formula	space group	system	theory	remark	Sc 2p initial-state CLS (binding-energy scale, perfect-crystal reference) of one atom at a distance of 1.3 Å from the defect centre [eV]	initial-state Sc 2p core-level binding energy shift relative to the defect-free crystal for an atom 2.9 Å from the defect center (4th highest value among 4 inequivalent site types at that distance) [eV]	Sc 2p BE shift vs. the defect-free crystal in the initial-state approximation (single atom 2.9 Å from the defect centre, 3rd highest in value of 4 environments at this distance) [eV]	scandium 2p initial-state chemical shift in binding energy, referenced to the perfect lattice, for the atom with the 2nd highest value among 4 distinct kinds lying 2.9 Å from the centre of the defect [eV]	initial-state Sc 2p ΔBE referenced to the defect-free host (1 atom, distance to defect center 2.9 Å, algebraic maximum over 4 nonequivalent sites at that distance) [eV]	Sc 2p initial-state CLS (binding-energy scale, perfect-crystal reference) of one atom at a distance of 3.6 Å from the defect centre [eV]
cubic Sc2O3	Ia-3	F on O's site next to a vacancy of O, charge +1	DFT-r2SCAN	such values missed their lab check, which had only other elements	0.36	-0.13	-0.06	0.37	0.43	0.36